Computed values

| Crystal | Symmetry | System | Method | Remark | Result |
|---|---|---|---|---|---|
| rhombohedral V₂Nb₃Ta₂C₇ | #160 | - | rev-vdW-DF2 | doubtful: it includes the strain energy of another functional's geometry | formation energy -0.6 eV per atom |
| MgCd2SSe2 | Cmc21 | - | DFT (r2SCAN) | - | calculated widest band gap in the vicinity of the Fermi level 1.975 eV; calculated E_LUMO − E_HOMO 1.975 eV |
| tetragonal Nb₃Au (110) | #123 | 9.5 Å slab | v2-sregTM | - | work function 4.5 eV |
| tetragonal Au₂AgAl | #123 | - | DFT (r2SCAN) | - | lattice constant a 3.101 angstrom; c-axis lattice parameter 6.941 angstrom |
| orthorhombic Cu₂CdSiS₂Se₂ (110) | #42 | 11.1 Å slab | DFT (PBEsol) | - | VBM depth below vacuum 5.5 eV |
| LaLuAl2O6 | P4/mmm | - | MS1 | doubtful: it includes the strain energy of another functional's geometry | LaAlO₃–LuAlO₃ mixing energy (Pm3̄m endmembers as reference) 7.854 meV atom⁻¹ |
| Ca3SeTe2 | P-3m1 | - | hybrid DFT (HSE06) | - | calculated bandgap 2.3 eV |
| monoclinic MnFe₄Pt₃Ni₂ | #12 | Cu-for-Ni substitution, 1 out of 6 | BEEF-vdW | - | density of states within about 0.4 eV of the Fermi energy 0.803 states/eV per atom; spin polarization around the Fermi energy -45.27 %; total magnetization of the cell 51.58 μB; maximum site-projected spin moment 3.457 μB |